Task: estimate the r2SCAN+rVV10 result for Ag_Mn (site 2 of 3) in WMn₃O₆ in R3 (on 1 of 12 sublattice sites).
Answer: total spin moment ms of the cell 16 Bohr magnetons and maximum spin magnetic moment on a single atom 4.279 Bohr magnetons

Task: estimate the r²SCAN result for Al₃Ga₃P₄Sb₂ in Cm.
Answer: theoretical largest spacing between adjacent energy levels near the Fermi level 1.120 eV and theoretical energy gap between occupied and unoccupied states 1.120 eV

Q: What does PET-OMAD-S (machine-learned potential) give for InAgAuCa in F-43m (remark: without LO-TO splitting)?
A: The highest optical phonon frequency at Γ is 206 1/cm.

Task: estimate the HSE result for the (100) surface of BaSr2CaSb2O in I4mm (4.9 Å film).
Answer: IP 2.78 eV